| Formula | Space group | System | Theory | S (600 K, doping 1e+18 cm⁻³) [μV/K] | S (600 K, doping 1e+19 cm⁻³) [μV/K] | S (600 K, doping 1e+20 cm⁻³) [μV/K] | S (600 K, doping 1e+21 cm⁻³) [μV/K] |
|---|---|---|---|---|---|---|---|
| Ag1 B1 O2 | C2/c, #15 | electron carriers | HSE06 + SOC | -566 | -369 | -183 | -56 |